Within r2SCAN+U, Ti7O9 in C2/m is found to have a bulk modulus B0 of 166 GPa. Within DFT-r2SCAN, IrBH in Pmmm is found to have a calculated density of 10.92 g/cm³, a cohesive energy of the solid of 5.12 eV atom⁻¹ and a total DOS at the Fermi energy of 0.179 per eV per atom. Within HSEsol, ordered Cu2Cd0.5Zn0.5GeO4 in P2/c is found to have an atomic volume of 11 Å³/atom. Within DFT-r2SCAN, the (110) surface of Co5Pt4Ge in P4/m is found to have a surface formation energy of 1.9 J/m2. Within DFT-HSE06, NaTlF4 in P3 is found to have a calculated min. direct gap of 4.29 eV and a bandgap calculated with spin–orbit coupling (SOC) of 4.25 eV. GeS2 (001) in P4_2/nmc was studied in r2SCAN+rVV10, where its surface formation energy equals 0.1 J/m2. AcVO4 (211) in Pnma was studied in r2SCAN+rVV10 (remark: perhaps lowered by a distortion), where its surface formation energy equals 0.8 J/m2. The (001) surface of DyCo2B2 in I4/mmm (another cut, no spin) was studied in DFT-r2SCAN, where its vacuum work function equals 2.0 eV. Ni7Zn6Ge2 in R-3m was studied in DFT-r2SCAN (remark: the magnetic order is undecided), where its net spin moment equals 0.1 μB per atom. Within DFT-r2SCAN, ordered ZrW1.25Mo0.75 (0001) in R-3m is found to have a surface formation energy of 3.0 J/m2. Mg6In2N in P4/mmm was studied in DFT-r2SCAN, where its atomic volume equals 19 Å³/atom. Within DFT-r2SCAN, UNi4As2 in P4_2/mnm is found to have an atomic volume of 14 Å³/atom. orthorhombic ZnSnN2 in Pna2_1 was studied in DFT-HSE06, where its calculated band gap equals 1.3 eV. Within DFT-r2SCAN, Hf4Ru3Rh in Im-3m is found to have a ΔEf of -0.9 eV atom⁻¹. The (411) surface of Sr2Al2O5 in Ima2 was studied in DFT-r2SCAN (remark: may be polar), where its surface formation energy equals 1.3 J/m2. Within r2SCAN+rVV10, La2NdAlBr3 in P4/mmm is found to have an atomic volume of 32 Å³/atom. SrCuSi in P2_1/c was studied in DFT-r2SCAN, where its atomic volume equals 23 Å³/atom. BaHI in P4/nmm was studied in r2SCAN+rVV10, where its calculated band gap equals 3.0 eV. Within DFT-r2SCAN, Si2C3H6 in R-3c is found to have a ΔEf of -0.1 eV atom⁻¹. Within DFT-r2SCAN, Mg3Ga4Al2Te12 in P1 is found to have an atomic volume of 35 Å³/atom. Within DFT-r2SCAN, ScTaMnCo3 in R3m is found to have an atomic volume of 14 Å³/atom. Within r2SCAN+rVV10, Sr9As16Te9 in Pmn2_1 is found to have a net spin moment of 0.0 μB per atom. MgZnHfO4 in P4_122 was studied in DFT-r2SCAN, where its bulk modulus B0 equals 156 GPa. The (001) surface of Mg4Cd3Se2S5 in I-4m2 was studied in DFT-r2SCAN, where its surface formation energy equals 0.5 J/m2. Sr29La2O32 in Cmmm (element: He) was studied in DFT-r2SCAN, where its calculated band gap after filling with helium equals 3.52 eV. Within DFT-PBEsol, NaLaTa2O7 in Imma is found to have an atomic volume of 13 Å³/atom. Within DD-r2SCANH with spin-orbit coupling, KBTeO5 in Pna2_1 is found to have an excess of the smallest direct bandgap over the fundamental bandgap at the DD-r2SCANH level of 0.00 eV. Ca2Pd6B (111) in Fm-3m was studied in DFT-r2SCAN, where its surface formation energy equals 1.3 J/m2. HgFe2O4 in Fd-3m was studied in r2SCAN+U, where its overpotential for the oxygen evolution reaction (OER) equals 0.95 V, its reaction free energy of the OH* → O* step equals 2.18 eV and its ΔG(*OH) equals 1.58 eV. Within r2SCAN+U, Mn2InTaO6 in R3 is found to have a calculated min. direct gap of 2.45 eV. BaV(BO3)2 in R-3 was studied in r2SCAN+U, where its calculated density equals 4.30 g/cm³ and its energy above the lowest-energy combination of other phases equals 41 meV per atom. double perovskite La2MgZrO6 was studied in DFT-HSE06, where its clamped-ion dielectric permittivity ε(∞) equals 4.13, its lowest optical phonon frequency at Γ equals 87 cm⁻¹ and its highest phonon frequency at Γ with the non-analytical term correction equals 686 cm⁻¹.